First-principles data

TS1 for Ti–O cleavage by H<sub>3</sub>PO<sub>4</sub> in the TiO<sub>2</sub> cluster model Ti(OH)F<sub>2</sub>-OTi(OH)<sub>3</sub> in aqueous solution, 3 further explicit waters, etchant at 1 mol/L, a path on which the metal first binds the new group; at this point: Ti-O forms by ωB97M-V/SMD//B3LYP-D4 -> Ti-O Wiberg bond order (bond to the leaving group) 0.82, intrinsic atomic orbital partial charge on the central titanium atom 1.59 e, partial charge on the leaving oxygen from intrinsic atomic orbital analysis -0.69 e, forming-bond Ti–O Wiberg index 0.10
first transition state in the aqueous cleavage of the Ti-O bond of Ti(OSiH3)2(OH)-OSiH3 (a cluster model of a silicate of Ti) by HF, 3 further explicit waters, etchant at 1 mol/L, a path on which the metal first binds the new group; at this point: Ti-F forms and H transfer by ωB97M-V/SMD//B3LYP-D4 -> Ti-O Wiberg bond order (bond to the leaving group) 0.93, intrinsic atomic orbital partial charge on the central titanium atom 1.49 e, partial charge on the leaving oxygen from intrinsic atomic orbital analysis -0.88 e, forming-bond Ti–F Wiberg index 0.10